First-principles data

With r2SCAN ΔSCF, we obtain for an In atom (neighbours O at 2.13, 2.13, 2.13, 2.15 and 2.21 Å; nearest metal In at 3.16 Å; 2.47 Å from the defect) at an O vacancy (charge +2; the missing O was bonded to 3 In; nearest metals In at 2.5 Å, In at 2.9 Å, In at 3.2 Å, In at 3.6 Å and In at 3.8 Å) in amorphous In2O3 (remark: not checked against measurements; a learned potential made the glass; includes a lasting rearrangement of the glass; without the cell's charged background, about 0.2 eV higher per unit of positive charge) an In 3d XPS binding energy shift vs. the mean over In atoms in the defect-free film of 0.42 eV.
Calculations on the gas-phase dissociative ionization e⁻ + AlCl(OSiH3) → Al(OSiH3) + Cl⁺ + 2 e⁻ with B2GP-PLYP-D3(BJ)//ωB97X-D3(BJ) (remark: not checked against measurements) yield a thermochemical onset at 0 K of 15.85 eV.
Calculations on B substituting for one Al atom at a depth of 5.5 Å in Al-terminated γ-TiAl(110) (Miller indices in the 4-atom cell setting) with r2SCAN+rVV10 on rescaled rev-vdW-DF2 geometries (remark: the same calculation in rev-vdW-DF2 missed its lab check on pure metals; the slab may have a lower magnetic state) yield an E_form(B_Al) with respect to BH3(g) − 3/2 H2(g) and solid Al of 0.69 eV.
With rev-vdW-DF2//r2SCAN+rVV10, we obtain for the reaction Si-H* + WF6 → Si-WF5* + HF (ligand exchange on a hydrogen-ended surface) on H/Si0.5Ge0.5(100)-(2×1) with 1 H on every dimer atom (periodic surface cell, 1.22 nm²) (remark: not checked against measurements; a higher saddle may lie on the way; one random arrangement of the alloy) an Ea from the adsorbed state of 1.74 eV, a TS energy vs. separated reactants of 1.45 eV, a reverse reaction barrier relative to the adsorbed product state of 0.57 eV and an overall kinetic barrier for reaction and desorption (largest cumulative climb between any state and a later one) of 1.74 eV.
Calculations on an In atom (neighbours O at 2.05, 2.17, 2.19, 2.21 and 2.37 Å; H at 1.89 Å; nearest metal Ga at 3.11 Å; 1.89 Å from the defect) at an O vacancy holding two H (charge +2; as one H on metal and a hydroxyl; the missing O was bonded to 3 In and 1 Ga; nearest metals In at 2.1 Å, Ga at 2.1 Å, In at 2.4 Å, In at 2.6 Å and In at 3.3 Å) in a-InGaO (In:Ga = 2:1) with LAK on r2SCAN geometries (remark: such values missed their lab check, which had only other elements; a learned potential made the glass) yield a ¹¹⁵In nuclear quadrupole coupling constant (C_Q) of -241 MHz and a quadrupole asymmetry parameter η of 0.59.
Calculations on the Al-Ru pair (Al on Cu's site and Ru on Cu's site) in Cu (Fm-3m) (108-site supercell, 3.55 Å apart, on lattice sites 3.57 Å apart, sharing 4 host neighbours) with DFT-r2SCAN yield a relaxation volume difference ΔΩ_rel (pair minus sum of isolated defects) of 0.2 Å3, a greatest distance moved by a host atom of 0.04 Å, a Bader charge on Al of 1.76 e, a closest Al-Cu contact of 2.53 Å, an off-centre shift of aluminum relative to its lattice site of 0.02 Å and a Bader charge on Ru of -0.25 e.
Calculations on the gas-phase dissociation ZnMe(OAc)⁻ → ZnMe + OAc⁻ with ωB97M-V//ωB97X-D3(BJ) (remark: not checked against measurements; the ion is at best metastable) yield a dissociation energy at 0 K of 1.34 eV.
Calculations on In_P at the P core of the perfect 60° dislocation in cubic InP (F-43m, No. 216) (Burgers vector 1/2⟨110⟩, line along ⟨110⟩, glide plane (111), core structure: glide set, with a 5/7 ring and a single period, one defect per 16.7 Å of line) with HSE06 on r2SCAN geometries (remark: the same calculation in r2SCAN missed its lab check in Si; includes the potential of a charged line, which depends on the cell) yield a binding energy to the dislocation, positive if they attract, Fermi level 63% of the way up the gap, charge +2 at the core and 0 in the bulk of 2.94 eV, a dislocation binding energy of the defect with charge +2, positive if attractive of 3.74 eV and a dislocation binding energy of the defect with charge +1, positive if attractive of 2.95 eV.
With DFT-HSE06, we obtain for Ta on W's site beside a vacancy of S in free-standing monolayer 2H-WS2 (remark: not checked against measurements) a formation energy when neutral (from bcc Ta, bcc W and α-S) of 2.46 eV.
Calculations on the gas-phase electron-impact dissociative ionization NiClBr + e⁻ → Br⁺ + NiCl + 2e⁻ with PBE0-D3(BJ)//ωB97X-D3(BJ) (remark: not checked against measurements) yield a thermochemical onset at 0 K of 15.12 eV.
Calculations on gaseous BS (name: boron monosulfide) with ωB97M-V//ωB97X-D3(BJ) yield a S 3p character of the orbital vacated on vertical ionization of 76 %, a B 2p character of the orbital vacated on vertical ionization of 20 % and an RMS radius of the orbital vacated by vertical ionization of 1.3 Å.
With PBEsol on HSE06 geometries, we obtain for interstitial Ag (charge +1; 0.5 Å into the amorphous In3GaZn2O8 from the interface; nearest its centre are Ag at 0.0 Å, O at 2.2 Å and O at 2.2 Å) in a stack of amorphous HfO2 on amorphous In3GaZn2O8 (remark: atoms' shifts narrowly missed their lab check; one small model of the interface; includes a wider rearrangement of the stack; atoms move off their sites) a defect-induced In 3d core-level binding-energy shift without final-state effects, for an individual atom 3.1 Å from the defect centre of 0.12 eV, a defect-induced O 1s core-level binding-energy shift without final-state effects, for an individual atom 3.2 Å from the defect centre of 0.13 eV, a defect-induced Hf 4f core-level binding-energy shift without final-state effects, for an individual atom 3.2 Å from the defect centre of 0.04 eV and a defect-induced O 1s core-level binding-energy shift without final-state effects, for an individual atom 3.3 Å from the defect centre of -0.05 eV.
Calculations on a pair made of phosphorus on the silicon site and an interstitial fluorine atom in 4H-SiC (P63mc, No. 186) (ground-state structure at each charge state q) with DFT-r2SCAN (remark: the pair may not be bound; not checked against measurements) yield a ΔV_rel (q = +2, EF = EV) of 8.0 Å3, a relaxation volume in charge state +2 with the Fermi level at the conduction band minimum of 8.7 Å3, a change in formation energy per unit tensile biaxial strain in the (001) plane for charge state +2 with the Fermi level at the valence band maximum of -73 meV/%, a strain derivative of the defect formation energy for uniaxial stress along [100] (tensile strain positive), charge state +2, EF at the VBM, minimum over defect orientations of -30 meV/% and a max. dE_f/dε over orientations (uniaxial stress ∥ [100], tensile ε > 0, q = +2, EF = E_VBM) of -28 meV/%.
With transition-state theory on HSE06-D3(BJ)//r2SCAN+rVV10, we obtain for the reaction O-H* + MoCp2H2 → O-MoH(C5H5)2* + H2 (MoCp2H2 = bis(cyclopentadienyl)dihydridomolybdenum) on SiOCH model surface of methylated a-SiO2 (2.8 Si-CH3/nm², 1.4 OH/nm²) (10 Pa gas pressure, 1.45 nm² cell) (remark: r2SCAN+rVV10 missed its lab check on sticking probabilities; one patch of a glass that a learned potential made; the slab may have a lower form; with estimated vibrations) an Arrhenius activation energy at 250 °C, relative to the adsorbed state of 2.04 eV, a base-10 logarithm of the unimolecular rate constant from the adsorbed state in s⁻¹ at 250 °C of -7.3, a log10 of the backward rate constant (s⁻¹) at 250 °C of -3.4 and a log10 of the reaction probability per surface collision at 250 °C of -15.9.
Calculations on the aqueous cleavage of the Si-N bond of Si(OH)2-NH in the ring Si(OH)2NH(SiH2NH) (a cluster model of silicon nitride) by HF with H3O⁺ (3 further explicit waters, etchant at 1 mol/L, its parts already together, associative path) with PBE0-D3(BJ)/SMD//B3LYP-D4 (remark: this method missed its lab check; in ωB97M-V/SMD it lies below a neighboring minimum, so is no barrier from that side) yield a Gibbs activation energy ΔG‡ of TS1 measured from the separate reactants (2 H transfers with formation of the Si-F bond, 25 °C) of -4.5 kJ mol⁻¹.
With r2SCAN+rVV10, we obtain for the reaction N-H* + MoOCl4 → N-MoCl4(OH)* on AlN(0001) with 75% of the surface Al atoms bearing NH2 and 25% bearing NH3 (simulation cell cross-section 1.00 nm²) (remark: this method missed its lab check on barriers; an electron probably moves on adsorption; other bonds change too; the adsorbed molecule is an ion; the polar slab has an unscreened field) an activation barrier relative to the adsorbed state of 1.16 eV.
Calculations on Na on Sn's site in α-SnO (P4/nmm) (in the growth that favours it most, with chemical potentials relative to the elements of -1.54 eV for Na and 0 eV for Sn) with r2SCAN+rVV10 with HSE06 band edges + a hydrogenic model with r2SCAN's band mass (remark: an unsure finite-size correction; not checked against measurements) yield an E_f(q = 0, EF = E_VBM) of 0.49 eV.
With ωB97X-D3(BJ), we obtain for gaseous WCl5(NHMe)⁻ (doublet, anion of: pentachloro(methylamido)tungsten) a ZPE of 1.658 eV.
Calculations on an In atom (bonded to 5 O and 1 H; to 5 O without the defect; 1.92 Å from the defect) at interstitial H (charge -1; as H on metal; nearest metals In at 1.9 Å, In at 1.9 Å, In at 2.1 Å, In at 3.0 Å and In at 3.2 Å) in a-InZnO (In:Zn = 5:1) with DFT-r2SCAN (remark: not checked against measurements; a learned potential made the glass; usually not the lowest form at this charge; without the cell's charged background, about 0.2 eV higher per unit of positive charge; with the core hole its sign may differ) yield an In 1s binding energy shift in the initial-state approximation, relative to the In mean in the pristine film of 0.08 eV and an initial-state contribution to the In 1s binding energy shift, referenced to the same atom with no defect present of -0.04 eV.
Calculations on a two-atom system of uncharged Se and Sb in free space (lowest state identified, spin-unrestricted SCF) with scalar-relativistic LDA (remark: unlike r2SCAN's) yield an excess of α over β electrons at an interatomic distance of 0.45 Å of 3, an excess of α over β electrons at an interatomic distance of 0.6 Å of 1 and an excess of α over β electrons at an interatomic distance of 0.7 Å of 1.
With DFT-HSE06, we obtain for charge-compensated wurtzite Ga0.75Sc0.25N with 2.08% of the cation sites and 2.08% of the N sites vacant (cell and ions relaxed to zero stress, single Ga35Sc12N47 SQS cell) (remark: not checked against measurements) a longitudinal sound velocity v33^D of 7.26 km s⁻¹.
Calculations on the decomposition of CH3OH* to CH2OH* + H* on the (0001) surface of ruthenium precovered with ethylbenzene at 1.3 molecules per square nanometer (1.59 nm² cell, PhEt: ethylbenzene) with optB88-vdW//rev-vdW-DF2 (remark: not checked against measurements) yield a reaction energy with each species adsorbed separately of -0.15 eV.
With r2SCAN+rVV10, we obtain for HfO2 in the antipolar Pbca structure with a cation-site Ti doping level of 6.25% (-1% biaxial strain relative to the polar phase's (111) plane, lowest-energy orientation for this phase, one Hf30Ti2O64 SQS cell) a mean Bader charge on Ti atoms of 2.36 e, a mean Bader charge on Hf atoms of 2.73 e and a mean Bader charge on O atoms of -1.35 e.
With r2SCAN+rVV10, we obtain for near-interface oxygen vacancy in a-HfO2/a-SiO2 (5.4 Å into the amorphous SiO2 from interface 1, total charge 0, reaction: Si-Si + H2 → Si-H + H-Si) (remark: one path at one site in one model; not checked against measurements) a forward barrier height of 3.27 eV.
With r2SCAN-D4//ωB97X-D3(BJ), we obtain for the gas-phase dissociation SeO2F → SeO2 + F (remark: not checked against measurements) a bond strength (BDE, 0 K) of 2.07 eV.
With r2SCAN ΔSCF on r2SCAN+rVV10 geometries, we obtain for an S atom (in F3S; bonded to 3 F, and to Si of the surface) of reacted SF6 (split into F3S (on Si) and 3 × F (on Si)) on bare Si(100), with buckled dimers (p(2×2)) (coverage 0.85 per nm²) (remark: its lab check passed, but had no case like this; other products may be lower; less sure, as electrons probably drifted into a level that the hole pulls down) a S 2p3/2 binding energy (referenced to the vacuum level of the adsorbate-free surface, calibrated to one measured line) of 171.45 eV.
Calculations on the model's 49 O atoms bonded to four Zr in the monoclinic ZrO2(010) in a stack of monoclinic ZrO2(010) between TiN(001) electrodes with 5.5 more O per nm² with PBEsol on r2SCAN geometries (remark: atoms' shifts narrowly missed their lab check; one small model of the interface; the shift's zero is unsure by a few tenths of an eV) yield an average initial-state O 1s XPS shift from the mean binding energy in the monoclinic ZrO2(010) region 3–5.5 Å away from the metal of 0.21 eV, a minimum initial-state O 1s core-level shift relative to the mean line position 3 to 5.5 Å from the metal in monoclinic ZrO2(010) of 0.02 eV and a maximum initial-state contribution to the O 1s chemical shift with respect to the average over monoclinic ZrO2(010) sites 3 to 5.5 Å from the metal of 0.36 eV.
With PW6B95-D3(BJ)//ωB97X-D3(BJ) (ωB97X-V for some structures), we obtain for an intermediate structure in the gas-phase conversion of Ni(CO)3 and H2 into NiH2(CO)3 by oxidative addition (spin singlet, original and newly formed bonds coexisting) (remark: not checked against measurements) an enthalpy relative to the separated reactants at 298 K of -11.3 kJ mol⁻¹.
With DFT-r2SCAN, we obtain for an interstitial titanium atom in monoclinic HfO2 (spin state with total moment 1 μB for defect charge +1 and 0 μB for defect charge 0) (remark: the spin is unsure; such barriers missed their lab check, and real ones can be far lower) a classical barrier for electron capture at charge state +1 (configuration-coordinate diagram) of 0.00 eV and an electron capture barrier from Marcus theory (initial charge state +1) of 0.01 eV.
Calculations on a C atom (bonded to H and 2 C; one of 4 alike) of intact adsorbed MgCp2 on clean RuAl(110) surface (θ = 1.00 nm⁻²) with r2SCAN ΔSCF on r2SCAN+rVV10 geometries (remark: not checked against measurements; partly dissociated, with a bond stretched by over 18%; at best metastable, as a reacted form is lower) yield a core-level C 1s binding-energy shift (relative to C bonded to H, 2 C and Mg in gaseous MgCp2, after adding the adsorbate-free surface's work function) of -1.33 eV, an initial-state part of the C 1s shift (relative to C bonded to H, 2 C and Mg in gaseous MgCp2, after adding the adsorbate-free surface's work function) of 1.41 eV and a final-state (screening) part of the C 1s shift (relative to C bonded to H, 2 C and Mg in gaseous MgCp2, after adding the adsorbate-free surface's work function) of -2.74 eV.
With DFT-r2SCAN, we obtain for a pair made of germanium on the zirconium site and nitrogen on the oxygen site in monoclinic ZrO2 (charge state -1, at the O site coordinated by 4 Zr at 2.15–2.27 Å) a Bader atomic charge at a single Zr site (distance to defect centre: 3.5 Å) of 2.66 e, a Bader atomic charge at a single O site (distance to defect centre: 3.7 Å) of -1.37 e, a Bader atomic charge at a single Zr site (distance to defect centre: 3.9 Å) of 2.67 e and a Bader atomic charge at a single Zr site (distance to defect centre: 4.1 Å) of 2.66 e.
With rev-vdW-DF2//r2SCAN+rVV10, we obtain for the reaction HfCp(OMe)3 → Hf(C5H5)(OMe)2* + OMe* (HfCp(OMe)3 = (cyclopentadienyl)trimethoxohafnium) on native oxide of Co metal (wurtzite CoO(0001) model, 5.7 bridging OH groups per nm²) (simulation cell cross-section 1.40 nm²) (remark: not checked against measurements; other bonds change too; this method nearly closes the oxide's gap) an E(adsorbed products) − E(separated reactants), with the surface annealed of -1.79 eV.